Simulation summary

C20H10La2O18 (space group P-1)
functional: r²SCAN+rVV10
shear modulus of elasticity: 17.7 GPa
elastic modulus: 47.0 GPa
negative ratio of transverse to axial strain: 0.33
crystallographic density Dx: 2.52 g/cm³
hydrostatic bulk modulus: 39.0 GPa
AU: 6.2

ScZr2Ir (space group Immm)
functional: DFT-r2SCAN
density of states at the Fermi level: 0.75 per eV per atom